DFT results

GGA-PBEsol gives Zn3SiGe2P6 (C2) (remark: without LO-TO splitting) a highest-frequency Γ mode without LO–TO splitting of 468 cm^-1. GGA-PBEsol predicts that Hg2As3Br (C2/c) (remark: without LO-TO splitting) has a highest-frequency Γ mode without LO–TO splitting of 258 cm^-1. PET-OMAD-S+D3(BJ) (machine-learned potential) predicts that ZrTiSnS6 (P3m1) (+1% uniaxial strain along [11-20]) (remark: without LO-TO splitting) has a highest-frequency Γ mode without LO–TO splitting of 369 cm^-1. PET-OMat-S (machine-learned potential) predicts that CdSn3Se4 (P4/mmm) (under +1.5% shear between [100] and [001]) (remark: without LO-TO splitting) has a highest-frequency Γ mode without LO–TO splitting of 140 cm^-1.